Simulation summary

ωB97X-D3(BJ) gives the ligand redistribution TaH2(CH3O)3(g) + BH3(g) → TaH3(CH3O)2(g) + BH2OCH3(g) a reacting Ta-O bond length in reactant 1 of 1.88 Å, a MBO of the reacting Ta–O bond in reactant 1 of 1.15, a Hirshfeld charge of Ta in the first reactant of 0.70 e, a d(B–H) of the reacting bond in the second reactant of 1.20 Å, a Mayer's bond order for the reacting boron-hydrogen bond in the second-listed reactant of 0.98 and a Hirshfeld charge on B in the second reactant of 0.18 e.
r²SCAN predicts that an O atom (bonded to 2 In and 2 Zn; 2.56 Å from the defect) at an O vacancy holding one H (charge +1; as H on metal; the missing O was bonded to 4 In; nearest metals In at 2.1 Å, In at 2.2 Å, In at 2.4 Å, In at 2.8 Å and Zn at 3.7 Å) in a-InZnO (In:Zn = 2:1) (remark: not checked against measurements; a learned potential made the glass; the structure isn't a minimum in HSE06; without the cell's charged background, about 0.2 eV higher per unit of positive charge; with the core hole its sign may differ) has a ΔEB(O 1s, initial state) with respect to the pristine-film O average of 0.09 eV and an O 1s binding energy shift in the initial-state approximation, relative to the same atom without the defect of 0.36 eV.
HSE gives B on Si's site next to B on Si's site in Si2N2O (Cmc21) (charge -1, spin 1/2, about C1 symmetry, nucleus: B with 1 O at 1.47 Å and 3 N at 1.55 to 1.69 Å, part of the defect, 1.69 Å from the atom with the most spin) (remark: in a test radical the isotropic part was over 25% off the all-electron value) a smallest-magnitude principal value of the ¹¹B hyperfine tensor of -12.3 MHz, a principal ¹¹B hyperfine coupling constant with the second-largest absolute value of -17.9 MHz, a boron-11 HFC principal value (largest in magnitude) of -19.0 MHz and a core polarisation term of the ¹¹B isotropic HFCC of 1.90 MHz.
ωB97M-V without VV10//ωB97X-D3(BJ) predicts that gaseous In(OH)(Me-amd)2 (name: bis(N,N'-dimethylacetamidinato)(hydroxo)indium) has a dipole moment of 4.18 D.
RPBE//r2SCAN+rVV10 predicts that the reaction SiH4(g) → SiH3* + H* (dissociative adsorption; SiH3 goes to the N rest atom and H to the In adatom) at an adatom and the nearest rest atom (bare In and bare N) on bare InN(000-1)-2×2 surface with In adatoms (1.30 nm² surface cell) (remark: not checked against measurements) has an adsorption energy prior to reaction, negative for binding of 0.07 eV and a reaction energy relative to the separated reactants of -2.29 eV.
r²SCAN predicts that VSi2 (P6222) (C40, [-12-10](0001) shear, all other σij = 0) has a frequency of the softest zone-centre optical mode under 19.2% shear strain (negative values denote imaginary modes) of 2.66 THz.
RPBE ΔSCF on r2SCAN+rVV10 geometries gives a surface Ni atom (bonded to 2 H and 9 Ni; 0.1 Å above the adsorbate-free surface's top heavy atom) beside the adsorbed product of the step H2 → H* + H* (H2 dissociates at a bond to H) on bare Ni(111) (coverage 1.20 per nm²) (remark: its calibration, in a metal, may not carry over; the product may have lower forms; about the mean of a spin-split line) a Ni 2p3/2 core-level binding energy (CLBE, Fermi-level reference, aligned to one measured peak) of 852.04 eV.
rev-vdW-DF2 gives Al(EtCp)(CH3)2 adsorbed on Al/Ru-terminated RuAl(110) (remark: an adsorbate's ring lies on the surface, and has nearly left its metal) a ΔZPE of adsorption of -0.09 eV, a work function change upon adsorption at one adsorbate per 1.77 nm² of -0.63 eV and an upper end of the adsorbate's harmonic vibrational spectrum of 3072 cm-1.
r²SCAN predicts that diffusion of interstitial N in NbC (Fm-3m) (N surrounded by 4 C and 4 Nb at the rate-determining saddle point for three-dimensional diffusion) has a nearest N–C separation of 1.93 Å, a nearest N–Nb separation of 2.02 Å, a distance from N to the nearest ideal C lattice site of 1.71 Å and a jump length of N of 0.91 Å.
r2SCAN on HSE06 geometries gives Sc on Hf's site next to Ti on Hf's site in HfO2 (Pca21) (charge 0, spin 1/2, about C1 symmetry, nucleus: Ti with 7 O at 1.98 to 2.28 Å, part of the defect, 2.03 Å from the atom with the most spin) (remark: a lower, rearranged state exists; the electron may be partly the host's own) a net unpaired spin inside the atomic Voronoi polyhedron of -0.036 electrons.
RPBE predicts that the Σ5 (210)[001] symmetric tilt grain boundary in L12 Al3Sc (elongated normal to the grain boundary at 0 K with transverse dimensions constrained, 56-site bicrystal of least width 4.1 Å, boundaries separated by 13 Å, 450 eV plane-wave cutoff, strain based on the clean bicrystal's length, positive values tensile) (remark: not fully relaxed) has an axial stress at an applied strain of 18% of 7.5 GPa.
GGA-PBEsol predicts that the band of the bend of OH bonded to Hf and Si (mixed with the Si-O stretch of OH bonded to Si; bend of OH bonded to Si; the higher in wavenumber of 2 such; 2 modes per cell) at the reacting site before the step Hf-O-H* + AlMe3 → Hf-O-AlMe2* + CH4 (earlier: HfCl4 binds at O-H and loses Cl as HCl, then H2O replaces the grafted group's Cl with OH, releasing HCl (three times)) on α-cristobalite SiO2(101) with 4.9 single silanols per nm² (1.6 nm² cell) (remark: not checked against measurements; rough, from few k-points) has an IR intensity per cell summed over both in-plane directions of 440 km/mol.